Ba3Ag2Sn2, (001) film, about 8 Å thick (on the ordered crystal's own axes); DFT (PBEsol); density of states within about 0.2 eV of the Fermi level 0.909 states/eV per atom
TaTcIrAl (F-43m, no. 216), (110) slab, 10.9-Å-thick slab; HSE12s; density of states within about 0.2 eV of the Fermi level 0.317 states/eV per atom